- GeTiO3 (Pm-3m): PBE atomic volume 11.7 Å³ per atom
- AgCu2Al (R-3m), at a pressure of 4 GPa: PBE atomic volume 13.7 Å³ per atom
- Cd5STe4 (R3m): PBEsol atomic volume 32.2 Å³ per atom
- CoAl2 (P-3m1): LDA atomic volume 12.8 Å³ per atom
- ordered Mg0.5Zn0.5O (P3m1), at a pressure of 10 GPa: r²SCAN atomic volume 11.1 Å³ per atom
- In3GaN3As (P3m1): r²SCAN atomic volume 17.1 Å³ per atom
- H2TaNbO6 (R3): PBEsol atomic volume 8.9 Å³ per atom
- TiGeO4 (F-43m), at a pressure of 6 GPa: BLYP atomic volume 22.5 Å³ per atom
- Mg2ZrSiP4 (I-4), at 10 GPa: PET-MAD-S 1.6 (machine-learned potential) atomic volume 15.8 Å³ per atom
- SrCaNi4As4 (C2/m), ε_[100] = +3%, uniaxial: SevenNet-0 (machine-learned potential) atomic volume 17.4 Å³ per atom
- ordered Sn0.5Ge0.5Se (R-3m), (0001) biaxial strain, ε = -1%: r²SCAN atomic volume 24.4 Å³ per atom
- Mg2SnSiO6 (R3): MACE-MPA-0+D3(BJ) (machine-learned potential) atomic volume 10.1 Å³ per atom